Compound & Symmetry & Functional & Mass per unit volume [g/cm³] & Nearest-neighbor distance averaged over all atoms [Å] & a-axis lattice constant [Å] & Unit-cell edge length c [Å] & Mean interatomic distance between barium and its 2 nearest neighbouring atoms [Å] & Mean interatomic distance between calcium and its 2 nearest neighbouring atoms [Å] \\
\hline
Ba₃CaRh₈In₄ & R-3m, No. 166 & r²SCAN & 7.134 & 2.738 & 9.281 & 16.24 & 2.955 & 2.745 \\